Relaxed structures from a DFT study of the reaction Si3H8(g) → Si3H7* + H* (dissociative adsorption) at facing atoms of two dimer rows (bare Si and bare Si) on clean Si(001)-2×1

They can include metastable forms and reference structures, such as a clean host or a free molecule. Learned potentials proposed many of the starting structures, and made any amorphous part.

A slab (H40Si115), relaxed in r2SCAN+rVV10 with the first 64 atoms held:
155
Lattice="15.3748 0 0 0 15.3748 0 0 0 30" pbc="T T F"
H 1.922 0.789 6
H 5.766 0.789 6
H 9.609 0.789 6
H 13.453 0.789 6
H 1.922 3.055 6
H 5.766 3.055 6
H 9.609 3.055 6
H 13.453 3.055 6
H 1.922 4.633 6
H 5.766 4.633 6
H 9.609 4.633 6
H 13.453 4.633 6
H 1.922 6.899 6
H 5.766 6.899 6
H 9.609 6.899 6
H 13.453 6.899 6
H 1.922 8.476 6
H 5.766 8.476 6
H 9.609 8.476 6
H 13.453 8.476 6
H 1.922 10.742 6
H 5.766 10.742 6
H 9.609 10.742 6
H 13.453 10.742 6
H 1.922 12.32 6
H 5.766 12.32 6
H 9.609 12.32 6
H 13.453 12.32 6
H 1.922 14.586 6
H 5.766 14.586 6
H 9.609 14.586 6
H 13.453 14.586 6
Si 1.922 1.922 6.968
Si 5.766 1.922 6.968
Si 9.609 1.922 6.968
Si 13.453 1.922 6.968
Si 1.922 5.766 6.968
Si 5.766 5.766 6.968
Si 9.609 5.766 6.968
Si 13.453 5.766 6.968
Si 1.922 9.609 6.968
Si 5.766 9.609 6.968
Si 9.609 9.609 6.968
Si 13.453 9.609 6.968
Si 1.922 13.453 6.968
Si 5.766 13.453 6.968
Si 9.609 13.453 6.968
Si 13.453 13.453 6.968
Si 0 1.922 8.327
Si 3.844 1.922 8.327
Si 7.687 1.922 8.327
Si 11.531 1.922 8.327
Si 0 5.766 8.327
Si 3.844 5.766 8.327
Si 7.687 5.766 8.327
Si 11.531 5.766 8.327
Si 0 9.609 8.327
Si 3.844 9.609 8.327
Si 7.687 9.609 8.327
Si 11.531 9.609 8.327
Si 0 13.453 8.327
Si 3.844 13.453 8.327
Si 7.687 13.453 8.327
Si 11.531 13.453 8.327
Si 3.861 0 9.685
Si 7.622 0 9.683
Si 11.547 0 9.686
Si 15.313 0 9.682
Si 3.904 3.844 9.684
Si 7.67 3.844 9.687
Si 11.598 3.843 9.681
Si 15.362 3.843 9.685
Si 3.858 7.687 9.684
Si 7.622 7.687 9.681
Si 11.551 7.688 9.682
Si 15.311 7.687 9.679
Si 3.903 11.531 9.684
Si 7.668 11.531 9.687
Si 11.595 11.53 9.682
Si 15.358 11.533 9.683
Si 1.893 0.001 10.942
Si 9.576 0 10.942
Si 1.952 3.848 10.948
Si 9.644 3.842 10.938
Si 1.889 7.687 10.939
Si 9.58 7.688 10.932
Si 1.947 11.532 10.944
Si 9.64 11.53 10.941
Si 5.736 0.001 11.145
Si 5.791 3.843 11.144
Si 13.485 3.844 11.139
Si 5.737 7.687 11.14
Si 13.426 7.687 11.139
Si 5.789 11.532 11.144
Si 13.483 11.529 11.139
Si 13.425 15.373 11.14
Si 1.922 1.922 12.269
Si 9.611 1.923 12.27
Si 1.925 5.77 12.271
Si 9.62 5.769 12.257
Si 1.915 9.61 12.261
Si 9.608 9.604 12.267
Si 1.922 13.455 12.269
Si 9.61 13.451 12.27
Si 13.458 1.921 12.546
Si 5.759 5.767 12.55
Si 13.468 5.765 12.545
Si 13.464 9.608 12.546
Si 13.458 13.45 12.547
Si 5.763 1.922 12.557
Si 5.753 9.607 12.55
Si 5.762 13.454 12.556
Si 0.107 1.814 13.802
Si 7.795 1.816 13.808
Si 3.733 2.031 13.811
Si 11.432 2.029 13.8
Si 3.723 5.679 13.793
Si 11.439 5.651 13.794
Si 0.113 5.89 13.808
Si 7.801 5.866 13.778
Si 0.11 9.485 13.809
Si 7.786 9.507 13.796
Si 3.709 9.702 13.777
Si 11.433 9.715 13.794
Si 3.734 13.347 13.811
Si 11.43 13.341 13.801
Si 0.108 13.556 13.803
Si 7.794 13.561 13.807
Si 2.84 0.001 14.543
Si 8.685 3.845 14.537
Si 0.982 3.853 14.522
Si 10.57 7.681 14.531
Si 0.987 11.518 14.526
Si 8.683 11.531 14.535
Si 10.556 15.373 14.538
Si 2.918 7.692 14.707
Si 3.201 3.859 15.245
Si 8.331 7.68 15.226
Si 3.21 11.515 15.244
Si 0.615 -0.001 15.265
Si 8.332 0 15.259
Si 10.913 3.843 15.262
Si 0.591 7.687 15.32
Si 10.908 11.525 15.26
H 6.17 5.236 16.187
H 5.552 8.96 16.291
H 3.539 7.62 16.366
Si 4.867 7.95 17.127
Si 5.99 5.935 17.487
H 9.145 5.716 17.846
H 5.085 5.114 18.337
H 4.34 8.579 18.364
Si 8.026 6.342 18.592
H 8.263 7.796 18.755
H 7.941 5.723 19.942

A slab (H40Si115), relaxed in r2SCAN+rVV10 with the first 64 atoms held:
155
Lattice="15.3748 0 0 0 15.3748 0 0 0 30" pbc="T T F"
H 1.922 0.789 6
H 5.766 0.789 6
H 9.609 0.789 6
H 13.453 0.789 6
H 1.922 3.055 6
H 5.766 3.055 6
H 9.609 3.055 6
H 13.453 3.055 6
H 1.922 4.633 6
H 5.766 4.633 6
H 9.609 4.633 6
H 13.453 4.633 6
H 1.922 6.899 6
H 5.766 6.899 6
H 9.609 6.899 6
H 13.453 6.899 6
H 1.922 8.476 6
H 5.766 8.476 6
H 9.609 8.476 6
H 13.453 8.476 6
H 1.922 10.742 6
H 5.766 10.742 6
H 9.609 10.742 6
H 13.453 10.742 6
H 1.922 12.32 6
H 5.766 12.32 6
H 9.609 12.32 6
H 13.453 12.32 6
H 1.922 14.586 6
H 5.766 14.586 6
H 9.609 14.586 6
H 13.453 14.586 6
Si 1.922 1.922 6.968
Si 5.766 1.922 6.968
Si 9.609 1.922 6.968
Si 13.453 1.922 6.968
Si 1.922 5.766 6.968
Si 5.766 5.766 6.968
Si 9.609 5.766 6.968
Si 13.453 5.766 6.968
Si 1.922 9.609 6.968
Si 5.766 9.609 6.968
Si 9.609 9.609 6.968
Si 13.453 9.609 6.968
Si 1.922 13.453 6.968
Si 5.766 13.453 6.968
Si 9.609 13.453 6.968
Si 13.453 13.453 6.968
Si 0 1.922 8.327
Si 3.844 1.922 8.327
Si 7.687 1.922 8.327
Si 11.531 1.922 8.327
Si 0 5.766 8.327
Si 3.844 5.766 8.327
Si 7.687 5.766 8.327
Si 11.531 5.766 8.327
Si 0 9.609 8.327
Si 3.844 9.609 8.327
Si 7.687 9.609 8.327
Si 11.531 9.609 8.327
Si 0 13.453 8.327
Si 3.844 13.453 8.327
Si 7.687 13.453 8.327
Si 11.531 13.453 8.327
Si 3.859 0 9.684
Si 7.622 0 9.682
Si 11.548 0 9.686
Si 15.313 0 9.684
Si 3.903 3.845 9.684
Si 7.669 3.844 9.687
Si 11.595 3.844 9.683
Si 15.357 3.842 9.684
Si 3.859 7.687 9.684
Si 7.624 7.687 9.681
Si 11.55 7.686 9.683
Si 15.31 7.688 9.679
Si 3.905 11.53 9.684
Si 7.671 11.531 9.686
Si 11.598 11.532 9.681
Si 15.36 11.532 9.685
Si 1.893 -0.001 10.945
Si 1.947 3.844 10.944
Si 9.64 3.844 10.942
Si 1.888 7.687 10.936
Si 9.58 7.684 10.935
Si 1.951 11.529 10.947
Si 9.643 11.53 10.938
Si 9.577 15.373 10.94
Si 5.736 0.001 11.141
Si 13.425 0.001 11.143
Si 5.791 3.848 11.144
Si 13.482 3.843 11.141
Si 5.738 7.687 11.139
Si 13.425 7.687 11.139
Si 5.793 11.529 11.142
Si 13.484 11.533 11.14
Si 1.924 1.921 12.271
Si 9.608 1.921 12.267
Si 1.917 5.766 12.261
Si 9.61 5.767 12.27
Si 1.925 9.606 12.266
Si 9.618 9.604 12.258
Si 1.926 13.452 12.273
Si 9.609 13.45 12.269
Si 5.762 1.924 12.55
Si 13.464 5.765 12.546
Si 13.464 9.61 12.544
Si 5.765 13.453 12.547
Si 13.456 1.922 12.554
Si 5.759 5.771 12.554
Si 5.765 9.606 12.551
Si 13.454 13.454 12.551
Si 0.111 1.821 13.807
Si 7.79 1.816 13.8
Si 3.739 2.036 13.809
Si 11.425 2.027 13.803
Si 3.712 5.678 13.778
Si 11.435 5.656 13.797
Si 0.112 5.89 13.805
Si 7.792 5.876 13.805
Si 0.111 9.483 13.801
Si 7.804 9.501 13.787
Si 3.724 9.693 13.785
Si 11.436 9.724 13.793
Si 3.744 13.35 13.809
Si 11.425 13.349 13.805
Si 0.107 13.561 13.804
Si 7.79 13.559 13.802
Si 2.858 0.004 14.544
Si 10.532 0.001 14.537
Si 8.676 3.845 14.535
Si 0.992 3.859 14.528
Si 10.568 7.691 14.525
Si 0.976 11.52 14.519
Si 8.678 11.531 14.531
Si 2.91 7.685 14.705
Si 3.215 3.866 15.245
Si 8.345 7.695 15.248
Si 3.2 11.515 15.228
Si 0.634 0.001 15.259
Si 8.306 0 15.261
Si 10.9 3.845 15.256
Si 0.585 7.689 15.316
Si 10.9 11.53 15.259
H 6.09 10.258 16.191
H 5.581 6.554 16.252
H 3.482 7.745 16.38
Si 4.844 7.507 17.111
Si 5.752 9.628 17.494
H 4.378 6.833 18.349
H 7.01 9.4 18.256
H 2.831 10.406 18.522
H 4.359 12.302 18.552
Si 4.221 10.846 18.79
H 4.541 10.553 20.214

A slab (H40Si115), relaxed in r2SCAN+rVV10 with the first 64 atoms held:
155
Lattice="15.3748 0 0 0 15.3748 0 0 0 30" pbc="T T F"
H 1.922 0.789 6
H 5.766 0.789 6
H 9.609 0.789 6
H 13.453 0.789 6
H 1.922 3.055 6
H 5.766 3.055 6
H 9.609 3.055 6
H 13.453 3.055 6
H 1.922 4.633 6
H 5.766 4.633 6
H 9.609 4.633 6
H 13.453 4.633 6
H 1.922 6.899 6
H 5.766 6.899 6
H 9.609 6.899 6
H 13.453 6.899 6
H 1.922 8.476 6
H 5.766 8.476 6
H 9.609 8.476 6
H 13.453 8.476 6
H 1.922 10.742 6
H 5.766 10.742 6
H 9.609 10.742 6
H 13.453 10.742 6
H 1.922 12.32 6
H 5.766 12.32 6
H 9.609 12.32 6
H 13.453 12.32 6
H 1.922 14.586 6
H 5.766 14.586 6
H 9.609 14.586 6
H 13.453 14.586 6
Si 1.922 1.922 6.968
Si 5.766 1.922 6.968
Si 9.609 1.922 6.968
Si 13.453 1.922 6.968
Si 1.922 5.766 6.968
Si 5.766 5.766 6.968
Si 9.609 5.766 6.968
Si 13.453 5.766 6.968
Si 1.922 9.609 6.968
Si 5.766 9.609 6.968
Si 9.609 9.609 6.968
Si 13.453 9.609 6.968
Si 1.922 13.453 6.968
Si 5.766 13.453 6.968
Si 9.609 13.453 6.968
Si 13.453 13.453 6.968
Si 0 1.922 8.327
Si 3.844 1.922 8.327
Si 7.687 1.922 8.327
Si 11.531 1.922 8.327
Si 0 5.766 8.327
Si 3.844 5.766 8.327
Si 7.687 5.766 8.327
Si 11.531 5.766 8.327
Si 0 9.609 8.327
Si 3.844 9.609 8.327
Si 7.687 9.609 8.327
Si 11.531 9.609 8.327
Si 0 13.453 8.327
Si 3.844 13.453 8.327
Si 7.687 13.453 8.327
Si 11.531 13.453 8.327
Si 3.86 0 9.679
Si 7.623 0 9.682
Si 11.556 0.003 9.685
Si 15.318 0 9.68
Si 3.891 3.842 9.681
Si 7.66 3.847 9.691
Si 11.595 3.845 9.685
Si 15.367 3.841 9.68
Si 3.847 7.688 9.687
Si 7.614 7.689 9.682
Si 11.559 7.688 9.683
Si 15.321 7.689 9.68
Si 3.892 11.531 9.68
Si 7.664 11.525 9.695
Si 11.599 11.527 9.684
Si 15.37 11.533 9.682
Si 1.897 -0.001 10.938
Si 9.584 0.006 10.933
Si 9.637 3.844 10.947
Si 9.581 7.697 10.925
Si 9.645 11.528 10.949
Si 1.945 3.853 10.958
Si 1.886 7.689 10.958
Si 1.949 11.518 10.959
Si 5.735 0 11.137
Si 13.433 -0.001 11.14
Si 5.775 3.84 11.138
Si 13.491 3.836 11.129
Si 5.728 7.689 11.142
Si 13.436 7.69 11.137
Si 5.774 11.528 11.138
Si 13.493 11.537 11.13
Si 1.918 1.917 12.263
Si 9.606 1.923 12.278
Si 1.926 5.767 12.283
Si 9.609 5.788 12.26
Si 1.933 9.607 12.29
Si 9.61 9.591 12.282
Si 1.922 13.456 12.262
Si 9.62 13.461 12.258
Si 5.746 1.918 12.549
Si 13.475 1.92 12.547
Si 5.687 5.761 12.54
Si 13.505 5.756 12.526
Si 13.499 9.62 12.534
Si 5.746 13.452 12.54
Si 13.471 13.452 12.546
Si 5.69 9.613 12.552
Si 7.739 5.782 13.737
Si 7.745 9.592 13.747
Si 7.8 13.558 13.745
Si 0.12 1.82 13.81
Si 7.773 1.792 13.808
Si 3.725 2.032 13.808
Si 11.44 2.013 13.791
Si 11.474 5.64 13.758
Si 3.681 5.734 13.822
Si 0.12 5.893 13.826
Si 0.121 9.479 13.826
Si 3.684 9.635 13.839
Si 11.477 9.758 13.786
Si 3.73 13.345 13.806
Si 11.437 13.342 13.793
Si 0.121 13.554 13.804
Si 2.848 0 14.536
Si 8.691 3.803 14.532
Si 1 3.861 14.528
Si 10.757 7.698 14.523
Si 0.995 11.513 14.529
Si 10.542 15.362 14.526
Si 8.62 11.564 14.677
Si 3.046 7.678 15.013
Si 8.417 7.681 14.962
Si 10.918 3.844 15.228
Si 3.219 3.865 15.232
Si 3.216 11.517 15.235
Si 8.315 15.341 15.238
Si 0.616 7.685 15.316
Si 10.932 11.541 15.288
Si 0.626 15.372 15.263
H 7.763 11.794 16.205
H 3.684 7.647 16.367
H 5.396 9.482 16.372
Si 7.862 7.689 17.242
H 7.298 6.37 17.637
Si 6.289 9.394 17.555
Si 7.37 11.461 17.673
H 6.518 12.62 18.029
H 9.067 7.962 18.07
H 8.658 11.496 18.401
H 5.477 9.231 18.79
